First-principles data

According to DFT (r2SCAN), NbPtGa2 in P4/mmm, no. 123 has a plasma frequency of 5.15 eV, a rms Fermi velocity of 5.79 ×10⁵ m/s, a resistivity times mean free path of 11.5 ×10⁻¹⁶ Ω m², a lowest plasma frequency of 4.82 eV, a highest plasma frequency of 5.31 eV and a resistivity times mean free path along best axis of 11.3 ×10⁻¹⁶ Ω m².
At the DFT (r2SCAN) level, Pr2Sc3Si4 in Pnma, no. 62 shows a nearest neighbours (Si–Si) of 2.52 Å, a nearest neighbours (Sc–Si) of 2.76 Å and a nearest neighbours (Pr–Si) of 3.03 Å.